Simulation summary

formula; system; theory; remark; energy of the 0/-2 charge transition level above the valence-band maximum of silicon [eV]; energy of the -1/-2 charge transition level above the valence-band maximum of silicon [eV]
Si vacancy near the SiO2/Si(001) interface (model 3); 3.3 Å into the Si from interface 2, at a site bonded to 4 Si; r2SCAN; "one site in one model; a metastable level in HSE06; a nearby site is lower; a lower state of another sort isn't counted; the defect moves or rebonds away from this site; includes a wider rearrangement of the stack; the same calculation in HSE06 missed its lab check"; 0.63; 0.40